According to DFT-r2SCAN, H-free amorphous silicon oxycarbide (9% C) with one extra Ga atom (E_F halfway between the valence and conduction band edges) (remark: not checked against measurements; the glass is a bond-switching model) has an equilibrium charge state of 1 e.